Computed values

formula	system	method	remark	shortest interfacial Si-O bond, adsorbate Si to substrate O [Å]	shortest O-H···Cl hydrogen bond length, from surface H to acceptor Cl [Å]	largest change in Si-Cl bond length on adsorption [Å]	largest change in Si-H bond length on adsorption [Å]
SiH2Cl2 adsorbed on hydroxylated α-Al2O3(0001), with 5.1 terminal OH and 5.1 bridging OH per nm²	not dissociated, surface concentration 0.73E14 cm-2	r²SCAN+rVV10	at best metastable, as a reacted form is lower in r2SCAN+rVV10	1.75	2.18	0.282	-0.010